{"compound": "BiSbGa₂O₆", "space_group": "Cm", "method": "hybrid DFT (HSE06)", "directionally averaged hole effective mass (harmonic mean) [m_e]": 1.226}
{"compound": "LuPO4", "space_group": "I41/a", "system": "(001) surface, 5.5 Å film", "measured": "bulk LuPO4 (I41/amd): band gap 8.3 eV", "method": "WC", "theoretical E_g [eV]": 4.81}
{"compound": "Cd₅SSe₄", "space_group": "I-4m2", "method": "hybrid DFT (HSE06)", "average volume per atom [A^3/atom]": 28.3}
{"compound": "Sr2PtCuAl4", "space_group": "Pm", "method": "DFT (r2SCAN)", "average volume per atom [A^3/atom]": 22.0}
{"compound": "VAgAl₂", "space_group": "P4/mmm", "method": "hybrid DFT (HSE06)", "electronic density of states near the Fermi level (within about 0.2 eV) [states/eV per atom]": 0.252, "average v_F [10⁵ m/s]": 4.470}
{"compound": "Hf₃NbAl₂C₂(11-20) slab", "space_group": "P3m1", "system": "d_slab = 4.8 Å", "method": "hybrid DFT (HSE06)", "theoretical E_g [eV]": 0.00}
{"compound": "BaLaPSe", "space_group": "R3m", "method": "DFT (r2SCAN)", "average volume per atom [A^3/atom]": 32.1}
{"compound": "Ti₄CrN₅(110) slab", "space_group": "I4/mmm", "system": "d_slab = 8.4 Å", "method": "MACE-MPA-0 (machine-learned potential)", "remark": "not the ground state", "surface energy σ [J/m²]": 1.20}
{"compound": "CrFe₂Al", "space_group": "P4/mmm", "system": "titanium atom occupying a chromium lattice site, site fraction 1/8", "method": "MS-B86bl", "remark": "doubtful: it includes the strain energy of another functional's geometry", "substitutional energy [eV]": -1.56}
{"compound": "MnAl₃", "space_group": "Fmmm", "method": "DFT (PBEsol)", "net magnetic moment μ [μ_B/atom]": 0.44}
{"compound": "ZrCuGa", "space_group": "F-43m", "system": "neutral copper vacancy, 48-atom cell, chemical potentials of the pure elements", "method": "hybrid DFT (HSE06)", "remark": "doubtful: it includes the strain energy of another functional's geometry", "formation enthalpy [eV]": 1.32}
{"compound": "Fe2Ir", "space_group": "C2/m", "system": "(110) surface, 10.5 Å film", "method": "DFT (PBEsol)", "net magnetic moment μ [μ_B/atom]": 1.66}
{"compound": "RuCo6Rh2", "space_group": "Immm", "method": "TM", "remark": "doubtful: it includes the strain energy of another functional's geometry", "E_form [eV per atom]": 0.18}
{"compound": "Y₂CuGa", "system": "(110) film, around 7 Å in thickness", "method": "SOGGA", "electronic density of states near the Fermi level (within about 0.2 eV) [states/eV per atom]": 0.737}
{"compound": "CuAl₁₁(100) slab", "space_group": "C2/m", "system": "d_slab = 7.2 Å", "method": "N12", "theoretical E_g [eV]": 0.00}
{"compound": "Ba₃Tm₂O₅Cl₂", "space_group": "I4/mmm", "method": "TM", "maximum local spin moment [μ_B]": 1.878}
{"compound": "LaTi₂Ir₂", "space_group": "I4/mmm", "system": "neutral titanium interstitial, 25-atom supercell", "method": "DFT (r2SCAN)", "maximum host-atom displacement Δr_max [Å]": 0.464}
{"compound": "Ti2Rh6B", "space_group": "Fm-3m", "method": "optPBE-vdW", "electronic density of states near the Fermi level (within about 0.4 eV) [states/eV per atom]": 0.566}
{"compound": "Mg₂Cd₃SeTe₄(11-20) slab", "space_group": "R3m", "system": "d_slab = 4.5 Å", "method": "DFT (PBEsol)", "electron affinity (EA) [eV]": 3.42}
{"compound": "SnGe5", "space_group": "P1", "system": "neutral Ge vacancy (site 5 of 10), 36-atom cell", "method": "DFT (PBEsol)", "electronic density of states near the Fermi level (within about 0.4 eV) [states/eV per atom]": 0.228}
{"compound": "Mg4Zn4S7Se", "space_group": "Pm", "system": "Cl substituting for S (site 5 of 7), 1 in 14", "method": "DFT (PBEsol)", "remark": "doubtful: the moment doesn't fit the electron count, so bands are partly filled on this k-mesh", "cell spin magnetic moment [μ_B]": 0.778, "maximum local spin moment [μ_B]": 0.095}
{"compound": "PdNiCu", "space_group": "I4mm", "method": "MACE-MPA-0 (machine-learned potential)", "C44 [GPa]": 97.47, "Poisson's ratio (Voigt–Reuss–Hill average)": 0.321, "v_L (polycrystal) [km/s]": 4.922, "shear sound speed (polycrystalline) [km/s]": 2.527, "θ_D from elastic constants [K]": 359.6}
{"compound": "InGaP₂(010) slab", "space_group": "Cm", "system": "d_slab = 8.0 Å", "measured": "bulk InGaP2 (phase not stated): band gap 1.8 eV", "method": "PBEsol+D3(BJ)", "theoretical E_g [eV]": 1.27}
{"compound": "Y3Sc4N7", "space_group": "R-3m", "system": "neutral Y-on-Sc antisite (site 1 of 2), 42-atom cell", "method": "DFT (r2SCAN)", "mean radial shift ⟨Δr⟩ of the defect's first neighbours (negative if inward) [Å]": 0.070, "maximum host-atom displacement Δr_max [Å]": 0.076}
{"compound": "Sc₃SiS₂", "space_group": "Immm", "method": "DFT (r2SCAN)", "lattice parameter a [Å]": 3.741, "unit-cell edge length b [Å]": 5.298, "unit cell dimension c [Å]": 11.32}
{"compound": "PtAgBi6", "space_group": "R-3", "system": "(11-20) surface, 3.5 Å film", "method": "hybrid DFT (HSE06)", "remark": "doubtful: it includes the strain energy of another functional's geometry", "surface energy σ [J/m²]": 0.39}
{"compound": "LaNiAu₂", "space_group": "Cmcm", "method": "r2SCAN+rVV10", "average volume per atom [A^3/atom]": 19.4}
{"compound": "Pt₂Se₃Te", "system": "sheet", "method": "HSEsol", "theoretical max. energy gap near E_F [eV]": 0.804, "theoretical HOMO-LUMO gap [eV]": 0.804}
{"compound": "clinopyroxene NaInGe₂O₆", "system": "neutral oxygen vacancy (2-fold site), 40-atom cell, chemical potentials of the pure elements", "method": "hybrid DFT (HSE06)", "formation enthalpy [eV]": 3.76}
{"compound": "SrGa₂Al₆", "space_group": "P4/mmm", "system": "germanium atom occupying an aluminum lattice site (site 2 of 3), site fraction 1/24", "method": "WC", "electronic density of states near the Fermi level (within about 0.4 eV) [states/eV per atom]": 0.435}
{"compound": "Bi₃Sb₉Se₁₀Cl₂Te₆", "space_group": "P1", "system": "dopants far apart", "method": "MACE-MPA-0+D3(BJ) (machine-learned potential)", "binding energy E_b of the defect pair (negative for attraction) [eV]": 0.190}
{"compound": "Y₆Au₄AlGa", "space_group": "I4/mmm", "method": "hybrid DFT (HSE06)", "E_form [eV per atom]": -0.80}